Simulation summary

## BeLa3AlS7 (space group P63, no. 173), Te_S (site 1 of 3), 1/28 substitution
HSE06 hybrid DFT results
remark: doubtful: it includes the strain energy of another functional's geometry
substitution energy: 1.6 eV